ScAgH4Cr2O10 (P-1), neutral H_i center, supercell of 36 atoms by r2SCAN+rVV10 (remark: doubtful: differences from other cells or methods may come from unequal k-meshes, smearings or other settings) => maximum local spin moment 0.804 μB
La2Ir4GaSi3 (P-4m2), neutral Ir vacancy (site 2 of 3), 30-atom cell, from the pure elements by GGA-PBEsol => formation enthalpy 2.53 eV
Heusler SmCu2In by HSEsol (remark: not the ground state; doubtful) => density of states within about 0.2 eV of the Fermi energy 1.696 states/eV per atom, electron spin polarization in an energy window around E_F -83.48 %
Y3AlO (Pm-3m), Lu_Y center, 1 out of 24 by optB88-vdW (remark: doubtful: it includes the strain energy of another functional's geometry) => energy of substitution 0.17 eV
Hf5TiC6 (P4/mmm), neutral C vacancy (site 3 of 4), 48-atom cell, from the pure elements by r2SCAN-L (remark: doubtful: it includes the strain energy of another functional's geometry) => formation enthalpy 1.13 eV
Ti2NbIn (Fm-3m), (110) slab, film thickness 9.2 Å by r2SCAN+rVV10 => vacuum work function 4.43 eV
IrZn2Ge (P6_3/mmc), (0001) slab, film thickness 4.1 Å by LDA+SOC (remark: doubtful) => vacuum work function 3.92 eV
Al5P3As2 (Cm), (010) slab, film thickness 7.8 Å by HISS => CBM depth below vacuum 4.11 eV
Cs4RbCuO2Se (P4/mmm), Ba_Rb center, 1 out of 4 by r2SCAN+D3(BJ)-ATM (remark: doubtful: it includes the strain energy of another functional's geometry) => energy of substitution -0.56 eV
CaAl4O7 (C2/c), Ge substituting for O (site 1 of 4), 1 in 28 by GGA-PBEsol (remark: doubtful) => calculated widest gap in the density of states around E_F 1.735 eV
MnRhNiGa (F-43m) by HSE03 => magnetic moment 1.28 μB per atom
RaAg2SnS4 (I222), (010) surface, 7.2 Å film by GGA-PBEsol => CBM depth below vacuum 3.97 eV
EuCuOSe (P4/nmm), (100) slab, film thickness 3.9 Å by r²SCAN => density of states within about 0.2 eV of the Fermi energy 0.651 states/eV per atom, electron spin polarization in an energy window around E_F 87.22 %, maximum local spin moment 6.250 μB
LiNbO3-type ZnSnO3 (R3c), Pd substituting for Sn, 1 in 8 by r²SCAN => unit-cell parameter a 5.258 Å, c lattice constant 13.96 Å, doped-site bond distance d_avg, averaged over the 6 nearest neighbours 2.028 Å, ΔV/V (per-atom volumes) -0.860 %
SrCuNiP2 (I-4m2), (100) slab, film thickness 10.0 Å by HSEsol (remark: doubtful) => vacuum work function 3.51 eV
Rb4Mg2IClBr6 (C2/m) by evGW0@r2SCAN => calculated bandgap 5.91 eV
Y2BiTe (R-3m), (11-20) slab, film thickness 6.6 Å by r2SCAN+D3(BJ)-ATM+SOC => density of states within about 0.2 eV of the Fermi energy 0.410 states/eV per atom
Y3Ru2Au (P4/mmm), (110) slab, film thickness 12.0 Å by rev-vdW-DF2 => vacuum work function 3.85 eV
SrPd2Au4 (I4/mmm), neutral V_Pd center, supercell of 28 atoms by GGA-PBEsol => density of states within about 0.4 eV of the Fermi energy 0.348 states/eV per atom
Ca2CoCuN2 (Pmmm), Ir substituting for Co, 1 in 4 by r2SCAN+rVV10 (remark: doubtful: it includes the strain energy of another functional's geometry) => energy of substitution 0.13 eV
Sr6Hg4Sn3Ge (C2) by LDA (remark: doubtful: it includes the strain energy of another functional's geometry) => ΔE_f -0.66 eV atom⁻¹
HfPt3Pd4 (Immm), (010) slab, film thickness 9.9 Å by rev-vdW-DF2 => density of states within about 0.2 eV of the Fermi energy 0.872 states/eV per atom
MgTaGe (P4/nmm), (100) surface, 11.9 Å film by vdW-DF3-opt2 => vacuum work function 4.38 eV
TiAu2Cu (P4/mmm), Pd_Au center, 1 out of 16 by r²SCAN => density of states within about 0.4 eV of the Fermi energy 0.511 states/eV per atom, electron spin polarization in an energy window around E_F 25.33 %, M_tot per cell 6.743 μB, maximum local spin moment 0.751 μB